tetragonal ZnBeIr$_2$ (P4/mmm, #123) was studied in r2SCAN, where its compression modulus equals 247 GPa.
Within r2SCAN+U, trigonal CoBa$_2$O$_4$ (P$\bar{3}$m1, #164) is found to have a calculated direct band gap of 1.98 eV.
Within PBE+U, orthorhombic FeLaO$_3$ is found to have a magnetic moment per atom of 0.00 Bohr magnetons per atom. Experiment gives it a saturation moment per atom of 0.0088 μB (orthorhombic perovskite, single crystal, in a saturating field, weak ferromagnetic moment of canted antiferromagnet, bulk).
rhombohedral Au$_5$Mg$_2$Gd$_3$ (R$\bar{3}$m, #166) was studied in r2SCAN+rVV10, where its volume equals 21.3 Å3/atom.